| crystal | system | functional | remark | nearest-neighbour distance from Ni [Å] |
|---|---|---|---|---|
| interstitial Ni in PSG, P/Si = 0.125 | charge state +1, averaged over the lowest-energy site in each cell | r2SCAN | this method missed its lab check; the glass is a bond-switching model | 1.93 |